Computed values

RbNaPb2As2 (space group P3m1), (11-20) surface, 10.7 Å film
functional: r2SCAN
surface energy σ: 0.42 J/m^2

Al2AuTi3 (space group #123), (110) face, 6.0 Å thick film
functional: EAM (force field)
surface energy σ: 1.11 J/m^2

TlAsSe3 (space group P21), (100) surface, 14.3 Å film
functional: BEEF-vdW
remark: doubtful: it includes the strain energy of another functional's geometry
surface energy σ: 0.27 J/m^2

La2MgCa (space group #99), (110) face, 5.2 Å thick film
functional: MACE-MPA-0 (machine-learned potential)
surface energy σ: 0.58 J/m^2

Zr2RuGa3 (space group P63/mmc), (10-10) surface, 13.5 Å film
functional: HSE06
remark: doubtful: it includes the strain energy of another functional's geometry
surface energy σ: 1.63 J/m^2

AlInPt4Y2 (space group #164), (10-10) face, 3.8 Å thick film
functional: r2SCAN
surface energy σ: 1.84 J/m^2

Sc5Si3 (space group #140), (101) face, 7.1 Å thick film
functional: PBEsol
surface energy σ: 1.46 J/m^2

ZrYN2 (space group #166), (10-10) face, 9.5 Å thick film
functional: PET-OMAD-S (machine-learned potential)
surface energy σ: 2.66 J/m^2

TiV2NiSi2 (space group R-3m), (11-20) surface, 5.5 Å film
functional: PBEsol
surface energy σ: 1.92 J/m^2

AuNiMn4N2 (space group #187), (11-20) face, 7.0 Å thick film
functional: r2SCAN
remark: doubtful
surface energy σ: 1.45 J/m^2

Ga2CuAsTe2 (space group #119), (100) face, 8.3 Å thick film
functional: MS0
remark: doubtful: it includes the strain energy of another functional's geometry
surface energy σ: 0.50 J/m^2

In2PAs (space group Cm), (010) surface, 4.2 Å film
functional: PBEsol
surface energy σ: 0.50 J/m^2

Sc2Zr3C4 (space group C2/m), (110) surface, 12.5 Å film
functional: HSE06
remark: doubtful: it includes the strain energy of another functional's geometry
surface energy σ: 2.93 J/m^2

WTi3 (space group #63), (001) face, 6.6 Å thick film
functional: WC
remark: doubtful: it includes the strain energy of another functional's geometry
surface energy σ: 2.33 J/m^2

triclinic Bi2Rh, (010) face, 12.8 Å thick film
functional: r²SCAN+SOC
remark: doubtful: it includes the strain energy of another functional's geometry
surface energy σ: 0.67 J/m^2

NiPtHf2Si2 (space group #160), (11-20) face, 6.3 Å thick film
functional: HSE12s
remark: doubtful: it includes the strain energy of another functional's geometry
surface energy σ: 2.39 J/m^2

CrSc2H6 (space group #225), (111) face, 7.5 Å thick film
functional: HISS
remark: doubtful: it includes the strain energy of another functional's geometry
surface energy σ: 1.09 J/m^2

Co4PtNi2 (space group R3m), (11-20) surface, 6.4 Å film
functional: PBEsol
remark: doubtful: the cell isn't fully relaxed
surface energy σ: 2.47 J/m^2

Bi2Te2Se (space group #11), (010) face, 8.7 Å thick film
functional: SG4
remark: doubtful: it includes the strain energy of another functional's geometry
surface energy σ: 0.31 J/m^2

ZnHg3CdTe5 (space group #160), (11-20) face, 9.1 Å thick film
functional: PBEsol
surface energy σ: 0.19 J/m^2

Au2Pd3Pt (space group #123), (101) face, 13.6 Å thick film
functional: vdW-DF3-opt1
remark: doubtful: it includes the strain energy of another functional's geometry
surface energy σ: 1.83 J/m^2

AlHg2KS4 (space group #23), (100) face, 12.8 Å thick film
functional: PBEsol
surface energy σ: 0.46 J/m^2

RhZrMg2 (space group #139), (100) face, 6.4 Å thick film
functional: HSE06
remark: doubtful: it includes the strain energy of another functional's geometry
surface energy σ: 1.32 J/m^2

VNbTi (space group #129), (110) face, 6.7 Å thick film
functional: PBEsol
surface energy σ: 2.23 J/m^2

PdTa2 (space group #129), (001) face, 9.3 Å thick film
functional: HSE06
remark: doubtful: it includes the strain energy of another functional's geometry
surface energy σ: 3.50 J/m^2

Mo3W2Nb2 (space group #12), (100) face, 9.9 Å thick film
functional: PBEsol
surface energy σ: 3.40 J/m^2

SnAg5 (space group #65), (100) face, 4.2 Å thick film
functional: LDA (VWN)
remark: doubtful: it includes the strain energy of another functional's geometry
surface energy σ: 1.12 J/m^2

HfCoGe (space group Pnma), (001) surface, 10.7 Å film
functional: r2SCAN
surface energy σ: 2.64 J/m^2

Au6NiPd (space group #139), (100) face, 4.0 Å thick film
functional: SevenNet-l3i5 (machine-learned potential)
surface energy σ: 1.00 J/m^2

NiRu2Hf3 (space group #123), (110) face, 6.8 Å thick film
functional: SevenNet-0 (machine-learned potential)
surface energy σ: 1.65 J/m^2

WCo3Al2 (space group P4/mmm), (110) surface, 7.7 Å film
functional: EAM (force field)
surface energy σ: 1.77 J/m^2

AgSb3 (space group #166), (11-20) face, 12.6 Å thick film
functional: PBEsol
remark: doubtful: the cell's symmetry or starting geometry may have kept it from a lower structure
surface energy σ: 0.56 J/m^2